Simulation summary

compound	space group	system	theory	remark	result
Cu2ZnGeS4	Ama2, #40	+1.5% biaxial (100) strain at constant perpendicular cell length	PBEsol	-	electronic density of states near the Fermi level (within about 0.4 eV) 0.325 states/eV per atom; strain energy per atom 3.792 meV atom⁻¹; mean biaxial stress (tension positive) 2.292 GPa
AuSnSb	P213, #198	+3% equibiaxial strain in (001)	r²SCAN	-	electronic density of states near the Fermi level (within about 0.4 eV) 0.413 states/eV per atom; strain energy per atom 19.60 meV atom⁻¹; mean biaxial stress (tension positive) 3.615 GPa
β-NbPt3	-	under 5 GPa	SG4	-	electronic density of states near the Fermi level (within about 0.4 eV) 0.512 states/eV per atom
ordered Ta0.5Nb0.5STe	P3m1, #156	-	r2SCAN+rVV10	-	electronic density of states near the Fermi level (within about 0.4 eV) 0.720 states/eV per atom
Ir7Ni5	Pmm2, #25	-	r²SCAN	-	electronic density of states near the Fermi level (within about 0.4 eV) 1.334 states/eV per atom
HfTaNb2S8	C2/m, #12	+2% equibiaxial strain in (100)	vdW-DF-C09	-	electronic density of states near the Fermi level (within about 0.4 eV) 0.420 states/eV per atom
ordered Ba0.25Sr0.5Ca0.25MgCoSn2	I4/mmm, #139	-	r²SCAN	-	electronic density of states near the Fermi level (within about 0.4 eV) 0.563 states/eV per atom
Ba5Ga5Sn	P-6m2	+1.2% biaxial strain in the (0001) plane	HSEsol+SOC	-	electronic density of states near the Fermi level (within about 0.4 eV) 0.319 states/eV per atom
VHf3S4Te4	P3m1, #156	shear strain of +1.2% between the [11-20] and [0001] directions	HSE06	-	electronic density of states near the Fermi level (within about 0.4 eV) 0.172 states/eV per atom; spin polarization P close to the Fermi level 19.28 %; maximum spin magnetic moment on a single atom 1.946 μB
Nb3PtO8	Cm, #8	-	r2SCAN+rVV10	-	electronic density of states near the Fermi level (within about 0.4 eV) 0.352 states/eV per atom
TaGe	Cmmm, #65	-	WC	-	electronic density of states near the Fermi level (within about 0.4 eV) 0.836 states/eV per atom
Mn3IrRhSe8	Cm	at 2 GPa	r²SCAN	not the ground state	electronic density of states near the Fermi level (within about 0.4 eV) 0.338 states/eV per atom; spin polarization P close to the Fermi level 56.52 %; maximum spin magnetic moment on a single atom 4.103 μB